{"compound": "Sc3InAl2N6", "space_group": "Cm, No. 8", "system": "-0.75% biaxial strain in the (001) plane", "method": "HSEsol", "calculated energy band gap [eV]": 2.26}
{"compound": "C4Si", "space_group": "R-3m, No. 166", "method": "AM05", "calculated energy band gap [eV]": 0.62}
{"compound": "CoPd", "space_group": "Fd-3m, No. 227", "method": "DFT (PBE)", "calculated energy band gap [eV]": 0.00, "observed": "Pd0.5Co0.5 (alloy): band gap 0 eV (metallic, no gap)"}
{"compound": "NbZrCN", "space_group": "R3m, No. 160", "method": "DFT (r2SCAN)", "calculated energy band gap [eV]": 0.00}